{"compound": "SiO2 layer on the 4H-SiC(1-100) surface", "system": "C vacancy (charge +2; 5.6 Å into the 4H-SiC from the interface; nearest its centre are Si at 1.9 Å, Si at 2.0 Å and Si at 2.0 Å) in a stack", "method": "PBEsol on HSE06 geometries", "remark": "atoms' shifts narrowly missed their lab check; one small model of the interface", "defect-induced initial-state Si 2p core-level shift for one atom 3.6 Å from the defect center [eV]": 0.71}
{"compound": "the reaction Ru(acac)3* → Ru(CH3C(O)CHC(CH2)O)(acac)2* + H* on Ru(10-15) precovered with 5.9 CO per nm²", "system": "1.69 nm² cell, acac: acetylacetonate", "method": "rev-vdW-DF2", "remark": "this method missed its lab check on clean surfaces' barriers; any barrier to entering the layer is left out", "transition-state energy referenced to the vapour-phase reactant [eV]": -4.14}
{"compound": "quartz (SiO2)", "space_group": "#154", "system": "F in an interstitial position complexed with a S-on-O substitution, charge 0, spin 1/2, about C1 symmetry, nucleus: O with 2 Si at 1.61 to 1.62 Å, 2.89 Å from the atom with the most spin", "method": "DD-PBE0 on HSE06 geometries", "¹⁷O hyperfine coupling (Axx + Ayy + Azz)/3 [MHz]": -10.6, "¹⁷O dipolar hyperfine coupling T (A∥ = a_iso + 2T) [MHz]": -4.73, "CQ(¹⁷O) [MHz]": -5.12, "integrated spin magnetization in the atom's Voronoi volume [electrons]": 0.029}
{"compound": "H/Si(110) (H-capped everywhere but the reacting site)", "system": "band of the symmetric Ge-Cl stretch of Cl bonded to Ge (mixed with the Ge-Si stretch of Si bonded to Ge and three Si; motion of the slab's own bonds; one mode per cell) at the reacting site after the step GeCl4(g) → GeCl3* + Cl* (at two bonded surface atoms (bare Si and bare Si)), cell covering 1.3 square nanometres", "method": "r2SCAN+rVV10", "remark": "the product may have lower forms; less sure, as it couples to atoms that were held", "vibrational frequency in the harmonic approximation [cm⁻¹]": 413, "ν̃_harm with H replaced by ²H [cm⁻¹]": 411}
{"compound": "reaction Cu(P(CH3)3)(Cp)* → Cu(cyclo[CCHCHCHCH])(P(CH3)3)* + H* on Al/Cu-terminated η2-CuAl(001) (axes b < c < a)", "method": "rev-vdW-DF2", "carbon-hydrogen distance in the activated complex (bond being broken) [Å]": 1.63, "magnitude of the imaginary frequency at the transition state in the rigid-slab approximation [cm⁻¹]": 1067, "net charge on the adsorbate at the saddle point (Bader partitioning) [e]": -1.06, "ΔE_ZPE‡ for the forward reaction [eV]": -0.19}
{"compound": "monoclinic HfO2", "space_group": "#14", "system": "vacant O site complexed with a W-on-Hf substitution, charge -2, spin 1, on the O site with 3 Hf at a mean 2.08 Å, about C1 symmetry, nucleus: O with 3 Hf at 2.08 to 2.22 Å and 1 W at 2.18 Å, 2.18 Å from the atom with the most spin", "method": "DD-PBE0 on HSE06 geometries", "remark": "the ground state is unsure", "¹⁷O hyperfine coupling (Axx + Ayy + Azz)/3 [MHz]": -0.08, "¹⁷O dipolar hyperfine coupling T (A∥ = a_iso + 2T) [MHz]": -3.17, "CQ(¹⁷O) [MHz]": -1.91, "integrated spin magnetization in the atom's Voronoi volume [electrons]": 0.074}
{"compound": "InGaZnO4 in the amorphous state", "system": "O atom (bonded to 2 Ga and 1 Zn; 3.70 Å from the defect) at an O vacancy with one H 2.7 Å away (charge -1; as H on metal; the missing O was bonded to 1 In and 2 Zn; the metals nearest to the vacant site are Zn at 1.2 Å, Zn at 1.8 Å, In at 2.3 Å, Ga at 2.9 Å and Ga at 2.9 Å)", "method": "r2SCAN", "remark": "not checked against measurements; a learned potential made the glass; metals trap two of the electrons, and in HSE06 such forms are almost never as stable as charge +1; without the cell's charged background, about 0.2 eV higher per unit of positive charge; with the core hole its sign may differ", "O 1s XPS binding energy shift (initial-state approximation) referenced to the mean of all O sites in the defect-free film [eV]": 0.06, "initial-state contribution to the O 1s binding energy shift, referenced to the same atom with no defect present [eV]": -0.06}
{"compound": "an As dangling bond (backed by one As, one Ga and one In) near the interface of Al2O3 on As-terminated In0.5Ga0.5As(001)", "system": "1.4 Å into the In0.5Ga0.5As from interface 2, the lower As-terminated (001) face of In0.5Ga0.5As against Al2O3, total charge 0, reaction: As-H → H in one of that atom's back bonds", "method": "r2SCAN + transition-state theory with a kT/h prefactor", "remark": "one path at one site in one model; the bonds that change differ from those named; not checked against measurements", "log10 of the ZPE-corrected reverse rate constant in s⁻¹ at 125 °C": -3.2, "log10 of the ZPE-corrected reverse rate constant in s⁻¹ at 400 °C": 3.6}
{"compound": "amorphous In-Zn-O with In:Zn = 5:1", "system": "O atom (bonded to 4 In at 2.08 to 2.58 Å), melt-quench model no. 7, without defects", "method": "r2SCAN", "remark": "such values missed their lab check; a learned potential made the glass", "¹⁷O quadrupole coupling C_Q (eQV_zz/h) [MHz]": 4.49, "ηQ": 0.46}
{"compound": "H2S oxidative addition at Rh(Me-amd)(CO)2 forming RhH(Me-amd)(SH)(CO)2 in the gas phase", "system": "Me-amd: N,N'-dimethylacetamidinate", "method": "ωB97X-D3(BJ)", "remark": "a species has a lower, rearranged form", "d(S–H) of the broken bond in the product [Å]": 2.80, "MBO(S···H) for the cleaved bond in the product": 0.03, "new Rh–S bond length in the product [Å]": 2.35, "Mayer bond order (MBO) of the newly formed Rh–S bond in the product": 0.94, "new Rh–H bond length in the product [Å]": 1.56, "Mayer bond order (MBO) of the newly formed Rh–H bond in the product": 0.87}
{"compound": "wurtzite AlN with Li on 12.5% of the cation sites and P on 12.5% of the cation sites", "system": "stress-free, one quasi-random Al36Li6P6N48 cell, lowest unconstrained path found for polarization reversal in 48 formula units", "method": "HSE06 on r2SCAN+rVV10 geometries", "remark": "not checked against measurements", "energy barrier for polarization reversal [meV per formula unit]": 43.1}
{"compound": "Ir", "space_group": "#225", "system": "cleavage along a (111) plane doped with P at Ir sites, 3.91 P atoms/nm² (1 per 4 primitive surface cells), charge-neutral supercell, cleaved between atomic layers 2.22 Å apart", "method": "RPBE on rescaled r2SCAN geometries", "remark": "the same calculation in r2SCAN missed its lab check", "change in relaxed work of separation per P atom (bulk-to-surface segregation energy, negative if embrittling) [eV]": -1.28, "relative change in relaxed W_sep vs. the pure crystal [%]": -18.9}
{"compound": "SiH2Cl2 adsorbed on the Si-terminated (111) face of NiSi2 after preadsorption of 5.2 CH2CHCH2 species per nm²", "system": "1.15 nm² of surface per periodic cell", "method": "optB88-vdW//rev-vdW-DF2", "remark": "the same calculation in rev-vdW-DF2 missed its lab check on clean surfaces; the surface itself rearranges; the layer has a lower arrangement that the search missed; the search may have missed a lower arrangement of the layer", "ΔE_ads (negative for stable adsorption) [eV]": -0.52, "E_ads − E_ads(clean surface), positive if weaker [eV]": -0.08}
{"compound": "structural model 3 of SiO2 on (001)-oriented Si", "system": "Si atom (bonded to 2 O at 1.62 to 1.65 Å and 2 Si at 2.31 to 2.32 Å; bonded to the added O; 2.5 Å into the Si from the interface) at a regular Si-Si bond with added O (charge 0; 1.5 Å into the Si from the interface) in a stack", "method": "HSE06", "remark": "one small model of the interface", "q_IAO(Si) in the ground state [e]": 1.05}
{"compound": "diamond(111), with one H on each top C atom", "system": "ordered monolayer of the alkene C8H8 (C-H* + R-CH=CH2 → C-CH2CH2R*, R = phenyl), 5.21 molecules per nm², 2 per cell", "method": "rev-vdW-DF2", "remark": "this kind of calculation missed its lab check; such changes were mostly too negative", "WF shift vs. uncoated substrate (flat-band vacuum-level step) [eV]": -0.31}
{"compound": "Ga2O3 in the amorphous state", "system": "O atom (bonded to 3 Ga; 3.65 Å from the defect) at interstitial H (charge -1; as a hydroxyl; nearest metals Ga at 2.5 Å, Ga at 2.5 Å, Ga at 2.7 Å, Ga at 3.2 Å and Ga at 3.2 Å)", "method": "LAK on r2SCAN geometries", "remark": "such values missed their lab check; a learned potential made the glass; metals trap two of the electrons", "¹⁷O quadrupole coupling C_Q (eQV_zz/h) [MHz]": 4.89}
{"compound": "the gas-phase oxidative addition Rh(Me-amd)(CO)2 + SiH2Cl2 → Rh(Me-amd)(SiH2Cl)Cl(CO)2", "system": "Me-amd: N,N'-dimethylacetamidinate", "method": "PBE0-D3(BJ)//ωB97X-D3(BJ)", "remark": "the same calculation in ωB97M-V missed its lab check on transition metals' reaction enthalpies; the path may end in a higher isomer of the product", "enthalpy of reaction at 298 K [kJ/mol]": 0.0}
{"compound": "monoclinic ZrO2", "system": "Cl-on-O substitution complexed with a C-on-O substitution, charge -2, spin 1/2, on the O site with 4 Zr at a mean 2.21 Å and the O site with 3 Zr at a mean 2.09 Å, about C1 symmetry, nucleus: Zr with 7 O at 2.06 to 2.28 Å, 3.11 Å from the atom with the most spin", "method": "HSE06", "remark": "hardly checked against measurements for such a metal; much of the isotropic part may be the PAW potential's error; the isotropic part is numerically unsure by about 3 MHz; the orbital term is left out, and may be large; the isotropic part lacks core polarization", "smallest-magnitude principal value of the ⁹¹Zr hyperfine tensor [MHz]": 15.9, "⁹¹Zr principal hyperfine coupling constant of intermediate magnitude [MHz]": 33.5, "A(⁹¹Zr) principal value (largest in magnitude) [MHz]": 41.1}
{"compound": "Ge(001) 2×1 surface without co-adsorbates", "system": "reaction F* + H* → HF(g) (recombinative desorption) at the two atoms of one dimer (Ge-F and Ge-H), cell cross-section 2.56 nm² parallel to the surface", "method": "transition-state theory on HSE06-D3(BJ)//r2SCAN+rVV10", "remark": "r2SCAN+rVV10 missed its lab check on barriers", "log10(k/s⁻¹) at 300 °C": -1.6, "log10(k/s⁻¹) at 400 °C": 0.6, "log10(k/s⁻¹) at 500 °C": 2.2}
{"compound": "protolytic elimination of HI from MoI4 + N2H4 to form Mo(NH2NH)I3 in the gas phase", "method": "ωB97X-D3(BJ)", "new Mo–N bond length in the first product [Å]": 1.91, "Mayer bond order of the new Mo-N bond in the first product": 1.47, "q_Mo (Hirshfeld, product 1) [e]": 0.43, "length of the newly formed H–I bond in the second product [Å]": 1.61, "H–I Mayer bond order in the second product (new bond)": 0.99}
{"compound": "2H-AlN", "system": "Zn-on-Al substitution complexed with a Be-on-Al substitution, charge +1, spin 3/2, about Cs symmetry, nucleus: Zn with 4 N at 1.91 to 2.17 Å, part of the defect, 5.13 Å from the atom with the most spin", "method": "HSE06", "remark": "a lower, rearranged state exists; a state with opposed spins is lower; the ground state is unsure; the isotropic part lacks core polarization", "⁶⁷Zn Fermi contact parameter a [MHz]": -46.0, "⁶⁷Zn dipolar hyperfine coupling T (A∥ = a_iso + 2T) [MHz]": -1.54}
{"compound": "hfac ligand transfer from BH2OC(CF3)(CHC(CF3)(O))* to the Rh(211) surface to give BH2*", "system": "hfac: hexafluoroacetylacetonate", "method": "optB88-vdW//rev-vdW-DF2", "remark": "the same calculation in rev-vdW-DF2 missed its lab check; a lower, chelated state may have been missed", "intrinsic activation energy of the surface step, from the adsorbed reactant [eV]": 1.24}
{"compound": "β-Si3N4(0001) termination carrying 6.0 OH + 6.0 NH per nm²", "system": "B atom (bonded to 3 Cl, and to O of the surface) of intact adsorbed BCl3, adsorbed at a surface density of 0.67 × 10¹⁴ per cm²", "method": "PBEsol ΔSCF on r2SCAN+rVV10 geometries", "remark": "not checked against measurements; the surface is metastable, as it has a lower form; a bond of the surface opens", "ΔEB(B 1s) relative to B bound to 3 Cl in BCl3(g) [eV]": -1.86}
{"compound": "V_O–N complex near the a-SiO2/a-InGaZnO4 interface", "system": "3.1 Å deep in a-InGaZnO4, measured from interface 2", "method": "HSE06", "remark": "one site in one model", "net spin moment of the cell at charge 0 [μ_B]": 1, "minimum bond length at the N atom (N–Zn bond), charge state 0 [Å]": 1.953, "IAO charge on the nitrogen atom (q = 0) [e]": -0.85, "maximum on-site spin moment from Hirshfeld partitioning, on N, charge state 0 [μ_B]": 0.79}